Calculations on the gas-phase dissociative ionization e⁻ + n-C4H10 → CH3CHCH2CH3⁺ + H + 2 e⁻ (parent molecule: butane) with B2GP-PLYP-D3(BJ)//ωB97X-D3(BJ) (remark: this method's mean absolute error is over its lab check's limit) yield an Eth (thermochemical, 0 K) of 11.24 eV. Calculations on dissociative electron attachment to gas-phase NbO(OH) yielding O⁻ and Nb(OH) with ωB97M-V//ωB97X-D3(BJ) (remark: not checked against measurements) yield an Eth (thermochemical, 0 K) of 5.91 eV. Calculations on dissociative electron attachment to gas-phase SiClBrI₂ yielding Cl⁻ and SiBrI₂ with PBE0-D3(BJ)//ωB97X-D3(BJ) (remark: not checked against measurements) yield an Eth (thermochemical, 0 K) of 0.72 eV. With B2GP-PLYP-D3(BJ)//ωB97X-D3(BJ), we obtain for the gas-phase dissociative electron attachment e⁻ + Ru(MeCp)(NH2) → Ru(MeCp) + NH2⁻ (remark: not checked against measurements) an Eth (thermochemical, 0 K) of 3.42 eV. With PBE0-D3(BJ)//ωB97X-D3(BJ), we obtain for the gas-phase dissociative electron attachment e⁻ + Ge(allyl)Me3 → Ge(allyl)Me2⁻ + CH3 (remark: not checked against measurements) an Eth (thermochemical, 0 K) of 1.97 eV. With ωB97M-V//ωB97X-D3(BJ), we obtain for the gas-phase dissociative electron attachment e⁻ + SnMe(NMe2) → SnMe + NMe2⁻ (remark: not checked against measurements) an Eth (thermochemical, 0 K) of 2.20 eV. Calculations on dissociative electron attachment to gas-phase Sb(OH)₂ forming OH⁻ and Sb(OH) with r²SCAN-D4//ωB97X-D3(BJ) (remark: not checked against measurements) yield an Eth (thermochemical, 0 K) of 1.72 eV. With PBE0-D3(BJ)//ωB97X-D3(BJ), we obtain for the gas-phase ion-pair formation e⁻ + ZnHEt → ZnH⁻ + C2H5⁺ + e⁻ (remark: not checked against measurements) an Eth (thermochemical, 0 K) of 10.11 eV. With CCSD(T)//ωB97X-D3(BJ), we obtain for ion-pair production in the gas phase (e + PtOBr → PtBr⁺ + O⁻ + e) (remark: not checked against measurements; some of this molecule's thresholds have a large triples correction; a ground state's spin is unsure) an Eth (thermochemical, 0 K) of 11.91 eV. Calculations on the gas-phase dissociative ionization e⁻ + GeMe3(NHtBu) → GeMe2(NHtBu) + CH3⁺ + 2 e⁻ with r²SCAN-D4//ωB97X-D3(BJ) (remark: not checked against measurements) yield an Eth (thermochemical, 0 K) of 13.13 eV. With B2GP-PLYP-D3(BJ)//ωB97X-D3(BJ), we obtain for the gas-phase dissociative electron attachment e⁻ + Ta(OEt)5 → Ta(OEt)4⁻ + OEt (remark: not checked against measurements; a structure keeps a stray imaginary mode) an Eth (thermochemical, 0 K) of 3.92 eV. With r²SCAN-D4//ωB97X-D3(BJ), we obtain for the gas-phase dissociative electron attachment e⁻ + AlH(nBu) → Al(nBu) + H⁻ (remark: not checked against measurements) an Eth (thermochemical, 0 K) of 1.62 eV.